Calculated properties

| formula | space group | case | theory | result |
|---|---|---|---|---|
| zinc metatitanate (ZnTiO3) | Cmc2_1 | - | r²SCAN | nearest neighbours (Ti–O) 1.84 Å; nearest neighbours (Zn–O) 1.91 Å |
| TaNbFe | Ima2 | - | r²SCAN | shear modulus 59.1 GPa; Young's modulus 161 GPa; Poisson ratio 0.36; density 11.5 g/cm³; hydrostatic bulk modulus 193 GPa; universal anisotropy index 0.10 |
| ZnPtCa | P6_3/mmc | - | r²SCAN | states at the Fermi level per eV per atom of its element (Ca 3d) 0.26; states at the Fermi level per eV per atom of its element (Pt 5d) 0.15; states at the Fermi level per eV per atom of its element (Zn 3d) 0.008 |
| IrNi2Co7 | C2/m | 193Ir Mössbauer parameters | r²SCAN | isomer shift against Ir metal (Ir) 0.97 mm/s |
| VCe2O2Se2 | C2/m | - | r²SCAN | hole mass (along b) 28 m_e |
| Nb2Ta8Hf | C2/m | - | r²SCAN | elastic constant (C11) 244 GPa; elastic constant (C12) 153 GPa; elastic constant (C13) 152 GPa; elastic constant (C22) 247 GPa; elastic constant (C23) 148 GPa; elastic constant (C33) 242 GPa |
| HgAcIO6 | P312 | - | r²SCAN | electrons per atom (filled shells, I 5p) 1.4; band centre from the valence band top (filled shells, I 5p) -6.26 eV; electrons per atom (filled shells, O 2p) 4.9; band centre from the valence band top (filled shells, O 2p) -2.54 eV |
| YCo3Si7 | R-3c | - | r²SCAN | volume 13 Å³ per atom |
| Rh6HfY5 | Immm | - | r²SCAN | bulk modulus 125 GPa |
| Sc3RuAl3Si2 | P-62m | - | r²SCAN | permittivity at 633 nm (ε1) 8.4; permittivity at 633 nm (ε2) 22 |
| AlCu5P | P4/mmm | - | r²SCAN | mean Bader basin volume (Cu) 13.1 Å³; mean Bader basin volume (Al) 8.2 Å³; mean Bader basin volume (P) 15.4 Å³ |
| TiMgSc2O | P4/mmm | - | r²SCAN | volume 17 Å³ per atom |